Computed values

nickel vanadium silicide (Ni2VSi) (Pmc21) was studied in r2SCAN, where its density equals 6.991 g/cm³, its mean distance to the nearest neighbour equals 2.303 Å, its lattice constant a equals 3.820 Å, its lattice constant b equals 5.436 Å, its lattice constant c equals 4.493 Å and its mean distance from the V site to its 6 nearest neighbours equals 2.526 Å.
Within r2SCAN, Zn5Te2SSe2 (P1) (P1 order with 61% unlike pairs) is found to have a density of 5.294 g/cm³, a mean distance to the nearest neighbour of 2.439 Å, a lattice constant a of 7.086 Å, a lattice constant b of 7.086 Å and a lattice constant c of 10.83 Å.
Within PBEsol, intermetallic TiNiPb (Cmcm) is found to have a density of 10.71 g/cm³, a mean distance to the nearest neighbour of 2.659 Å, a lattice constant a of 4.449 Å, a lattice constant b of 7.699 Å, a lattice constant c of 5.683 Å and a mean distance from the Ni site to its 11 nearest neighbours of 2.817 Å.
intermetallic LaCdGa2Al4 (P4/mmm) was studied in PBEsol, where its density equals 5.125 g/cm³, its mean distance to the nearest neighbour equals 2.663 Å, its lattice constant a equals 4.540 Å, its lattice constant c equals 7.838 Å and its mean distance from the Cd site to its 8 nearest neighbours equals 2.686 Å.
PtS3TeW (P3m1) was studied in r²SCAN+rVV10, where its density equals 8.063 g/cm³, its mean distance to the nearest neighbour equals 2.470 Å, its lattice constant a equals 3.500 Å, its lattice constant c equals 11.70 Å and its mean distance from the W site to its 6 nearest neighbours equals 2.463 Å.
Within r2SCAN, Pb7Se5Te2 (R3m) is found to have a density of 6.199 g/cm³, a mean distance to the nearest neighbour of 2.901 Å, a lattice constant a of 4.260 Å, a lattice constant c of 107.4 Å and a mean distance from the Pb site to its 4 nearest neighbours of 3.071 Å.
Nb4Fe4Ru4Al3Ga (P-43m) was studied in r2SCAN, where its density equals 8.696 g/cm³, its mean distance to the nearest neighbour equals 2.608 Å, its lattice constant a equals 6.033 Å and its mean distance from the Fe site to its 8 nearest neighbours equals 2.612 Å.
Within HSE06, As2FeNaO6 (R3) (remark: not the ground state) is found to have a density of 4.282 g/cm³, a mean distance to the nearest neighbour of 1.844 Å, a lattice constant a of 5.062 Å, a lattice constant c of 17.02 Å and a mean distance from the As site to its 6 nearest neighbours of 2.212 Å.
Within r2SCAN, cobalt ruthenium antimonide (CoRuSb2) (P21/m) is found to have a density of 9.571 g/cm³, a mean distance to the nearest neighbour of 2.552 Å, a lattice constant a of 5.622 Å, a lattice constant b of 3.832 Å, a lattice constant c of 6.501 Å and a β of the conventional cell of 90.35 °.
Within r2SCAN, SiIn (I-4m2) is found to have a density of 5.592 g/cm³, a mean distance to the nearest neighbour of 2.772 Å, a lattice constant a of 5.340 Å, a lattice constant c of 2.977 Å and a mean distance from the In site to its 6 nearest neighbours of 2.840 Å.
Within PBEsol, intermetallic PdPt4Ni3 (I4/mmm) is found to have a density of 16.53 g/cm³, a mean distance to the nearest neighbour of 2.616 Å, a lattice constant a of 3.808 Å, a lattice constant c of 14.72 Å and a mean distance from the Pd site to its 12 nearest neighbours of 2.702 Å.
YGe3O6H3 (R3m) was studied in r2SCAN, where its density equals 3.541 g/cm³, its mean distance to the nearest neighbour equals 1.413 Å, its lattice constant a equals 11.80 Å, its lattice constant c equals 4.736 Å and its mean distance from the Y site to its 6 nearest neighbours equals 2.292 Å.
intermetallic CoAgNi6 (P2/m) was studied in r2SCAN, where its density equals 9.412 g/cm³, its mean distance to the nearest neighbour equals 2.456 Å, its lattice constant a equals 4.423 Å, its lattice constant b equals 2.528 Å, its lattice constant c equals 8.301 Å and its β of the conventional cell equals 99.41 °.
hafnium vanadium lead sulfide (HfVPb3S10) (P3m1) was studied in r²SCAN+D3(BJ), where its density equals 5.724 g/cm³, its mean distance to the nearest neighbour equals 2.589 Å, its lattice constant a equals 3.693 Å, its lattice constant c equals 28.78 Å and its mean distance from the Pb site to its 6 nearest neighbours equals 2.649 Å.
tin lead silicide (Sn3Pb2Si) (P3m1) was studied in r2SCAN, where its density equals 6.388 g/cm³, its mean distance to the nearest neighbour equals 2.768 Å, its lattice constant a equals 4.580 Å, its lattice constant c equals 22.86 Å and its mean distance from the Pb site to its 4 nearest neighbours equals 2.876 Å.
Within r2SCAN, molybdenum tungsten iron arsenide (MoWFe2As4) (Pm) is found to have a density of 9.238 g/cm³, a mean distance to the nearest neighbour of 2.465 Å, a lattice constant a of 5.916 Å, a lattice constant b of 3.347 Å, a lattice constant c of 6.273 Å and a β of the conventional cell of 90.06 °.
Within r2SCAN, chromium nickel carbide (Cr2Ni2C) (R-3m) is found to have a density of 7.642 g/cm³, a mean distance to the nearest neighbour of 2.156 Å, a lattice constant a of 2.669 Å, a lattice constant c of 24.67 Å and a mean distance from the Ni site to its 12 nearest neighbours of 2.582 Å.
Within r²SCAN+D3(BJ), Re2S3Se (R3m) is found to have a density of 8.079 g/cm³, a mean distance to the nearest neighbour of 2.402 Å, a lattice constant a of 3.305 Å, a lattice constant c of 71.40 Å and a mean distance from the Re site to its 6 nearest neighbours of 2.413 Å.
Within r2SCAN, Hf3Ti3Ru4Ir2 (P4/mmm) is found to have a density of 12.83 g/cm³, a mean distance to the nearest neighbour of 2.731 Å, a lattice constant a of 4.495 Å, a lattice constant c of 9.403 Å and a mean distance from the Ti site to its 8 nearest neighbours of 2.740 Å.
Within PBEsol, Ni8N (Fm-3m) (spins alternating (001) planes) is found to have a density of 8.902 g/cm³ and a mean distance to the nearest neighbour of 1.984 Å.
Mn3NbFe2 (P4/mmm) was studied in r2SCAN, where its density equals 7.357 g/cm³, its mean distance to the nearest neighbour equals 2.614 Å, its lattice constant a equals 3.142 Å, its lattice constant c equals 8.448 Å and its mean distance from the Mn site to its first shell of neighbours equals 2.600 Å.
AgZnBi (Cmcm) was studied in r²SCAN+rVV10, where its density equals 9.511 g/cm³, its mean distance to the nearest neighbour equals 2.778 Å, its lattice constant a equals 3.268 Å, its lattice constant b equals 19.48 Å, its lattice constant c equals 4.194 Å and its mean distance from the Ag site to its 12 nearest neighbours equals 2.887 Å.
AsC2CdTi4 (P-6m2) was studied in r2SCAN, where its density equals 5.899 g/cm³, its mean distance to the nearest neighbour equals 2.311 Å, its lattice constant a equals 3.145 Å, its lattice constant c equals 13.24 Å and its mean distance from the Ti site to its 3 nearest neighbours equals 2.139 Å.
Within r²SCAN+D3(BJ), tantalum sulfide (TaS2) (Fmm2) is found to have a density of 6.900 g/cm³, a mean distance to the nearest neighbour of 2.463 Å, a lattice constant a of 3.327 Å, a lattice constant b of 12.37 Å, a lattice constant c of 5.735 Å and a mean distance from the S site to its 3 nearest neighbours of 2.466 Å. As measured, TaS2 (phase not stated) has a density of 6.86 g/cm³.